{"formula": "amorphous Si₃N₄ surface with 4.3 NH₂ nm⁻² and 4.3 NH nm⁻²", "case": "reaction N-H* + HfI4 → N-HfI3* + HI, 1.16 nm² supercell", "xc": "r2SCAN+rVV10", "remark": "its edge-sharing tetrahedra may be unusually reactive; one patch of a glass that a learned potential made; other bonds change too; the slab has a lower form", "d(Hf–N) of the new bond in the product [angstrom]": 2.01}
{"formula": "aminated monoclinic HfO2(001), with 3.8 bridging NH2 and 3.8 bridging OH per nm²", "case": "reaction NH2* + aniline → NHPh* + NH3, 1.06 nm² cell", "xc": "r2SCAN+rVV10", "remark": "the slab has a lower form", "d(Hf–N) of the new bond in the product [angstrom]": 2.29}